reaction Rh(MeCp)(chd)* → Rh(cyclo[C(CH2)CHCHCHCH])(chd)* + H* on Rh(111) precovered with 5.7 NH per nm², 1.57 nm² cell, chd: 1,3-cyclohexadiene
functional: rev-vdW-DF2
remark: this method missed its lab check on clean surfaces' barriers; the barrier may be far too high, as the path may not begin at the reactant's lowest pose; any barrier to entering the layer is left out
apparent activation barrier, referenced to the gas-phase reactant: 0.26 eV